Computed values

Formula	Space group	Case	Method	Remark	Result
Pd2Sn3	P63/mmc	(0001) surface, 19.5 Å film	WC	-	average DOS within approximately ±0.2 eV of the Fermi level 0.453 states/eV per atom
HfZr3NbN5	I4mm	(110) surface, 9.0 Å film	DFT (PBEsol)	doubtful: the cells may differ in a second way, such as a distortion that only some of them made, so their differences needn't come from the stated change	surface energy per unit area 1.56 J m⁻²